AgGeSeS2 (C2/m), +3% biaxial strain in the (001) plane, other dimensions held
functional: HSE06+D3(BJ)
calculated bandgap: 0.00 eV

Co4Rh (I4/m), +1% biaxial strain in the (001) plane
functional: HSE06
calculated bandgap: 0.00 eV

Ti2ZnIn (P4/mmm)
functional: HSEsol
calculated bandgap: 0.00 eV

hafnium oxide (Pmn21), +2.25% shear strain between [100] and [010]
functional: HSE06
calculated bandgap: 5.46 eV
experiment: unstrained HfO2 (phase not stated): band gap 5.68 eV

RbLiZrF6 (P312)
functional: WC
calculated bandgap: 7.17 eV

AuCu I
functional: TPSS
calculated bandgap: 0.00 eV

KLi2Sb (Pmmn), on the lattice of KLi2As
functional: HSE06
calculated bandgap: 1.53 eV

NbAl2 (Cmmm)
functional: AM05
calculated bandgap: 0.00 eV

Fr6Se2IBr (P-6m2), +2% biaxial strain in the (0001) plane
functional: MS2
calculated bandgap: 1.58 eV

Cu2ZnCdV2O8 (C2/m), +4.5% biaxial strain in the (001) plane
functional: HSE06
calculated bandgap: 2.69 eV

K2BaSrI6 (R3), -0.5% biaxial strain in the (0001) plane
functional: r2SCAN0
calculated bandgap: 6.12 eV

Ag2SiSe3 (P21/c)
functional: HSE06
calculated bandgap: 1.73 eV

Mn5Hg3S8 (P3m1)
functional: HSE06
remark: not the ground state
calculated bandgap: 1.20 eV

L11 CuNi (R-3m)
functional: HISS
calculated bandgap: 0.00 eV

ZnInAlTe4 (I-4)
functional: LDA+U
calculated bandgap: 0.97 eV

Sr2CuI6 (C2/m)
functional: PBEsol
calculated bandgap: 0.00 eV

AlGaSb2 (R3m), 2 + 2 superlattice
functional: r²SCAN
calculated bandgap: 0.83 eV

montroydite (mercuric oxide) (Pnma), +2% biaxial strain in the (001) plane
functional: HSE06+D3
calculated bandgap: 2.58 eV
experiment: unstrained HgO (Pnma): band gap 2.2 eV

V3Cu4 (P6/mmm)
functional: HSE06
calculated bandgap: 0.00 eV

YTaSb (P4/nmm), on the lattice of YHfSb
functional: PBEsol
calculated bandgap: 0.00 eV

HfV3N4 (Pmm2)
functional: HSE06
calculated bandgap: 0.00 eV

InAl4PSb4 (R3m), on the lattice of GaAl4PSb4
functional: r²SCAN
calculated bandgap: 0.16 eV

D03 Cu3Al, +1% biaxial strain in the (111) plane
functional: LDA (VWN)
calculated bandgap: 0.00 eV

Ca2C3 (Pnnm)
functional: HSE06
calculated bandgap: 2.26 eV